Calculated properties

* single Pd atom on freestanding graphene with an alternating N/O-substituted divacancy of 4 rim atoms: HSE06+rVV10 on r2SCAN+rVV10 geometries (remark: not checked against measurements; may not be converged; a trap on the path costs more to leave; leaving the opening costs more) out-of-plane migration barrier through the layer from the landing site 0.05 eV
* the gas-phase silylation Sc(MeCp)3 + SiH4 → Sc(MeCp)2(SiH3) + MeCpH, MeCpH: 1-methylcyclopentadiene: ωB97X-D3(BJ) reaction entropy ΔS_r (298 K, 1 bar) 69.6 J/(mol K), zero-point vibrational energy contribution to the heat of reaction 2.8 kJ mol⁻¹